At the DFT-PBEsol level, a neutral vacant Se site in antifluorite K2Se (Se-rich case, periodic cell with 24 atoms) (remark: doubtful: it includes the strain energy of another functional's geometry) shows a ΔEf of 4.64 eV.
According to DFT (r2SCAN), ScGaY2N4 (space group Pm) has a largest normal-mode wavenumber at the simulation cell's Brillouin-zone center of 656.9 cm-1.
According to RPBE, ordered Mg2Sn0.5Si0.5O4 (space group F-43m) has a theoretical Eg of 3.38 eV.
At the MACE-MPA-0 (machine-learned potential) level, Y3As2P (space group Immm) shows a mean atomic volume of 24.2 Å^3/atom.